[r2SCAN] GeTe (germanium telluride) [R3m, #160], polar rhombohedral structure, in biaxial tension in (11-20), equal strains in the plane, free along its normal: small-strain biaxial modulus = 71 GPa